## Si(100)-(2×1), with one Cl on each dimer atom, etch step (*Si)2(*SiCl)SiCl + Cl2(g) → (*Si)2SiCl2 + *SiCl2 (Cl2 breaking the Si-Si dimer bond; biaxially strained by +2%), 1.23 nm² cell
r2SCAN+rVV10 results
new Si-Cl bond length in the product, shorter of two: 2.10 Å
product Si-Cl bond length, longer of two newly formed bonds: 2.10 Å